{"compound": "trigonal C1 Mo1 V1", "space_group": "P3m1, trigonal", "system": "neutral C monovacancy", "method": "r2SCAN", "E_vac (most electronegative element) [eV]": 2.20, "vacancy-induced change in total magnetic moment [μ_B]": 0.00}
{"compound": "orthorhombic B1 Co1", "space_group": "Pnma, orthorhombic", "system": "neutral B monovacancy", "method": "r2SCAN", "E_vac (most electronegative element) [eV]": 1.65, "vacancy-induced change in total magnetic moment [μ_B]": 0.06}